Task: estimate the rev-vdW-DF2 result for adsorbed CH2CHC on Si–Ti-terminated C54-TiSi2(131) (lattice constants ordered a < b < c) (remark: this method missed its lab check).
Answer: formation energy (against CH4(g) and H2(g)) 2.55 eV

Task: estimate the r²SCAN+rVV10 result for the band of the antisymmetric Si-O stretch of O bonded to two Si (one mode per cell) at the reacting site after the step O-H* + Si(nPr)(OMe)3 → O-Si(nPr)(OMe)2* + MeOH on hydroxylated (101) face of α-cristobalite SiO2 with 4.9 OH nm⁻² present as single silanols (computational cell 1.6 nm² in area) (remark: such values missed their lab check in r2SCAN+rVV10; the product may have lower forms).
Answer: harmonic wavenumber 1149 cm-1 and harmonic wavenumber with D in place of H 1156 cm-1

Q: What does RPBE//rev-vdW-DF2 give for IrO(hfac) adsorbed on Ir(211) (hfac: hexafluoroacetylacetonate) (remark: the same calculation in rev-vdW-DF2 missed its lab check)?
A: The formation energy (against Ir(s), H2O(g), CH4(g), HF(g) and H2(g)) is 12.01 eV.

Task: estimate the HSE06 on r²SCAN geometries result for an O atom (bonded to 3 In and 1 Ga; 3.07 Å from the defect) at interstitial H (charge -1; as H on metal; nearest metals In at 1.8 Å, Ga at 1.9 Å, Zn at 3.3 Å, In at 3.4 Å and In at 3.4 Å) in a-In–Ga–Zn–O with cation ratio In:Ga:Zn = 2:2:1 (remark: such values missed their lab check; a learned potential made the glass; usually not the lowest form at this charge; includes a lasting rearrangement of the glass).
Answer: quadrupole coupling C_Q of ¹⁷O -2.51 MHz

Q: What does r²SCAN + T-matrix and Boltzmann transport give for Br at the O position in α-alumina [R-3c] (defects of charge +1 at 1×10²⁰ cm⁻³, no scattering by free electrons or holes, mean over crystal directions) (remark: this method missed its lab check on dopants that give free carriers; the defect's scattering is probably a little low)?
A: The lattice thermal conductivity at 300 K (free paths limited by boundaries to 20 nm) is 10.6 W/(m K), the lattice thermal conductivity at 300 K (free paths limited by boundaries to 100 nm) is 16.4 W/(m K) and the lattice thermal conductivity at 300 K (free paths limited by boundaries to 1000 nm) is 23.7 W/(m K).

Task: estimate the PBE0-D3(BJ)//ωB97X-D3(BJ) result for the gas-phase dissociative ionization e⁻ + Hf(NH2)(NMe2) → Hf(NMe2) + NH2⁺ + 2 e⁻ (remark: not checked against measurements).
Answer: thermochemical threshold energy at 0 K 15.43 eV

Task: estimate the HSE06-D3(BJ)//r²SCAN+rVV10 result for the reaction Ge2H6(g) → Ge2H5* + H* (dissociative adsorption) at two neighbouring rebonded atoms at a step's foot (bare Si and bare Si) on clean Si(001)-(2×1) with rebonded SB steps (slab model with a 4.73 nm² lateral cell) (remark: r2SCAN+rVV10 missed its lab check on barriers; other bonds change too; the steps were kept buckled, though a level form with spins is lower in some methods).
Answer: activation barrier (from the adsorbed state) 0.26 eV

Task: estimate the r²SCAN on r²SCAN+rVV10 geometries result for a C atom (in C2H6Al; bonded to 3 H and Al; one of 2 alike) of reacted AlMe3 (split into C2H6Al (on O) and CH3 (on Mo)) on 0.5 ML O(3-fold hollow)/Mo(110)-(2×1) (adsorbed at an areal density of 0.89/nm²) (remark: other products may be lower).
Answer: Bader charge of C (ground state) -0.69 e, Bader charge of C (with the core hole, counting its charge) -1.33 e, adsorbate's gain of Bader electrons with the core hole (which overstates the charge transfer) 0.28 and range of the initial-state C 1s shifts over the like atoms (highest less lowest) 0.07 eV

Q: What does a collision-limit estimate on ωB97M(2)//PBE0-D3(BJ) give for the gas-phase reaction Si(NMe2)3(OtBu) → Si(NMe2)2(OtBu) + NMe2 (remark: not checked against measurements)?
A: The log10 of an upper bound on the high-pressure rate constant in s⁻¹ (200 °C) is -25.7, the log10 of an upper bound on the high-pressure rate constant in s⁻¹ (300 °C) is -17.6 and the log10 of an upper bound on the high-pressure rate constant in s⁻¹ (400 °C) is -12.0.

Q: What does r2SCAN give for V_O + F near the interface of a-Al2O3 on a-InGaZn4O7 (2.2 angstroms inside the InGaZn4O7 (amorphous) from interface 1) (remark: one site in one model; not checked against measurements)?
A: The binding energy (positive if bound) relative to a free F atom (charge +1 before and after) is 6.25 eV and the binding energy (positive if bound) relative to a free F atom (Fermi level at the CBM of amorphous InGaZn4O7) is 5.64 eV.

Q: What does DD-r²SCAN give for Ge at the Zr position in baddeleyite (zirconia) (total magnetization (μB): 0 for q = 0, 1 for q = -1) (remark: one charge is never the lowest (negative U); such values missed their lab check)?
A: The relaxation energy (charge 0, from the geometry of charge -1) is 2.07 eV, the Huang Rhys factor (charge 0, from the geometry of charge -1) is 47, the effective phonon energy (charge 0, along the 0/-1 configuration coordinate) is 41 meV and the effective phonon energy (charge -1, along the 0/-1 configuration coordinate) is 29 meV.

Task: estimate the HSE06 ΔSCF on r²SCAN geometries result for a Ga atom (with a share of the trapped electrons; neighbours O at 1.89, 1.90 and 1.96 Å; nearest metal Ga at 2.49 Å; 2.37 Å from the defect) at interstitial H (charge -1; as a hydroxyl; nearest metals Zn at 2.3 Å, Ga at 2.4 Å, Ga at 2.4 Å, In at 2.8 Å and In at 3.2 Å) in a-In–Ga–Zn–O with cation ratio In:Ga:Zn = 1:3:2 (remark: not checked against measurements; a learned potential made the glass; metals trap two of the electrons, and in HSE06 such forms are almost never as stable as charge +1; includes a lasting rearrangement of the glass; without the cell's charged background, about 0.2 eV higher per unit of positive charge).
Answer: core-level Ga 2p binding-energy shift (relative to its element's mean in the defect-free film) 0.04 eV

Q: What does transition-state theory on rev-vdW-DF2//r²SCAN+rVV10 give for the reaction SiCl4(g) → SiCl3* + Cl* (dissociative adsorption) at the two atoms of one dimer (bare Ge and bare Ge) on hydrogen-passivated (2×1) reconstruction of the silicon (001) surface, outside the reaction site (slab model with a 2.36 nm² lateral cell) (remark: r2SCAN+rVV10 missed its lab check on barriers)?
A: The log10 of the rate constant of crossing the barrier in s⁻¹ (from the adsorbed state, 800 °C) is 9.5 and the log10 of the rate constant of crossing the barrier in s⁻¹ (from the adsorbed state, 1000 °C) is 9.9.

Q: What does collision-limit rate theory on CCSD(T)//ωB97X-D3(BJ) give for the vapor-phase conversion of RhH(CO)4 and AlCl3 into RhCl(CO)4 and AlHCl2 by exchange of ligands (remark: not checked against measurements; no saddle was found, and the real rate may be far lower)?
A: The log10 of an upper bound on the rate constant in cm³ molecule⁻¹ s⁻¹ (100 °C, high-pressure limit) is -29.3, the log10 of an upper bound on the rate constant in cm³ molecule⁻¹ s⁻¹ (200 °C, high-pressure limit) is -25.0, the log10 of an upper bound on the rate constant in cm³ molecule⁻¹ s⁻¹ (300 °C, high-pressure limit) is -22.2 and the log10 of an upper bound on the rate constant in cm³ molecule⁻¹ s⁻¹ (400 °C, high-pressure limit) is -20.2.

Task: estimate the r2SCAN result for single hydrogen atom at an oxygen vacancy site in amorphous In-Ga-Zn oxide, cation ratio In:Ga:Zn = 1:1:2 (0 charge state, H coordinated to two Zn (1.69, 1.74 Å) and one In (2.42 Å), nearest O 2.71 Å from H) (remark: a learned potential made the glass).
Answer: Bader charge of H -0.43 e

Task: estimate the LAK on r²SCAN geometries result for an O atom (bonded to 2 In and 2 Ga at 1.90 to 2.47 Å) in a-In–Ga–Zn–O with cation ratio In:Ga:Zn = 1:2:1 (undefected host, quenched structure no. 3) (remark: such values missed their lab check; a learned potential made the glass).
Answer: quadrupole coupling C_Q of ¹⁷O 3.09 MHz

Task: estimate the transition-state theory on optB88-vdW//r²SCAN+rVV10 result for the reaction [C2H3O2]* + Ru(EtCp)(NC4H4) → EtCp* + [C2H3O2]Ru(NC4H4) (Ru(EtCp)(NC4H4) = (ethylcyclopentadienyl)(pyrrolyl)ruthenium) at a full inhibitor layer of acetic acid (bound by AcOH + NH2* → C2H3O2* + NH3; 4.3 per nm²) on non-crystalline Si3N4 with 4.3 surface NH2 and 4.3 surface NH per square nanometer (cell footprint 1.16 nm², gas pressure set to 10 Pa) (remark: not checked against measurements; from a constrained structure, not a true saddle; its edge-sharing tetrahedra may be unusually reactive; one patch of a glass that a learned potential made; the slab has a lower form; with estimated vibrations).
Answer: log10 of the rate constant of the reaction from the adsorbed state in s⁻¹ (250 °C) -40.1

Task: estimate the RPBE on rescaled r²SCAN geometries result for an unsupported 1.73-nm-thick nanosheet with (111) faces, made of nickel monoaluminide [Pm-3m] (21 atomic layers thick, Al-terminated top and bottom, current in the [1-21] direction at 300 K) (remark: not checked against measurements).
Answer: ballistic conductance per width (Fermi level shifted by -0.2 eV) 16.7 G₀/nm, ballistic conductance per width (Fermi level shifted by -0.1 eV) 15.8 G₀/nm, ballistic conductance per width (Fermi level shifted by +0.1 eV) 17.3 G₀/nm and ballistic conductance per width (Fermi level shifted by +0.2 eV) 14.4 G₀/nm

Q: What does r2SCAN give for an O atom (bonded to 2 In, 1 Ga and 1 Zn; 2.78 Å from the defect) at an O vacancy holding one H (charge -1; as H on metal; the missing O was bonded to 2 In and 2 Ga; nearest metals Ga at 1.8 Å, Ga at 2.2 Å, In at 2.3 Å, In at 2.3 Å and Ga at 3.4 Å) in a-In–Ga–Zn–O with cation ratio In:Ga:Zn = 4:1:1 (remark: not checked against measurements; a learned potential made the glass; the structure isn't a minimum in HSE06; it may ionize in a larger cell; metals trap two of the electrons, and in HSE06 such forms are almost never as stable as charge +1; without the cell's charged background, about 0.2 eV higher per unit of positive charge; with the core hole its sign may differ)?
A: The initial-state O 1s binding-energy shift (relative to its element's mean in the defect-free film) is 0.21 eV and the initial-state O 1s binding-energy shift (relative to the same atom without the defect) is 0.04 eV.

Q: What does r2SCAN give for a Ga atom (neighbours O at 1.84, 1.85 and 1.89 Å; H at 1.55 Å; nearest metal Ga at 3.00 Å; 1.55 Å from the defect) at an O vacancy holding one H (charge -1; as H on metal; the missing O was bonded to 2 In and 1 Ga; nearest metals Ga at 1.8 Å, In at 2.2 Å, In at 2.4 Å, Ga at 3.4 Å and Zn at 3.5 Å) in a-In–Ga–Zn–O with cation ratio In:Ga:Zn = 3:1:2 (remark: such values missed their lab check; a learned potential made the glass; it may ionize in a larger cell; metals trap two of the electrons, and in HSE06 such forms are almost never as stable as charge +1)?
A: The quadrupole coupling C_Q of ⁷¹Ga is -22.9 MHz and the field-gradient asymmetry η is 0.23.

Task: estimate the r2SCAN result for interstitial H in amorphous InGaZnO4 (cooled at 3 K/ps) (charge -1, as a hydroxyl whose O is bonded to Zn at 2.00 Å, In at 2.08 Å, with the next O 2.08 Å from H) (remark: a learned potential made the glass; this method's wavenumbers just missed their lab check).
Answer: harmonic O-H stretch wavenumber 3668 cm-1, O-H bond length 0.967 Å and Bader charge of H 0.56 e

Q: What does r²SCAN with a full core hole give for an O atom (neighbours Ga at 1.83 Å (which has 4 O), Ga at 1.86 Å (3 O), Zn at 1.93 Å (4 O); 2.71 Å from the defect) at an O vacancy (charge 0; the missing O was bonded to 3 In and 1 Ga; nearest metals Ga at 1.8 Å, In at 2.0 Å, In at 2.4 Å, In at 2.5 Å and Ga at 3.5 Å) in a-In–Ga–Zn–O with cation ratio In:Ga:Zn = 2:1:2 (broadened by 1 eV, energy scale aligned to the experimental peak of ZnO) (remark: not checked against measurements; a learned potential made the glass)?
A: The peak cross-section of the O K-edge absorption (1st of 4 peaks) is 0.98 Mb, the peak cross-section of the O K-edge absorption (2nd of 4 peaks) is 0.82 Mb, the peak cross-section of the O K-edge absorption (3rd of 4 peaks) is 0.62 Mb and the peak cross-section of the O K-edge absorption (4th of 4 peaks) is 0.53 Mb.

Q: What does r²SCAN+rVV10 give for lone Ag atom on a substrate-free h-BN monolayer having a divacancy (relaxed adsorption geometry)?
A: The Bader charge of Ag is 0.24 e, the Hirshfeld moment of Ag is 0.16 μB, the net spin moment is 1 μB, the shortest Ag-N distance is 2.06 Å and the shortest Ag-B distance is 2.08 Å.

Q: What does RPBE//r²SCAN+rVV10 give for the removal of one surface atom as CF(g) on diamond(100)(2×1) + 11.9 F/nm², adsorbed on the bare symmetric-dimer surface (periodic surface cell, 1.01 nm² in area) (remark: not checked against measurements; an upper bound; r2SCAN+rVV10's magnetism here may be an artefact)?
A: The removal energy (at the easiest site found, with any ligands taken from the surface) is 7.57 eV.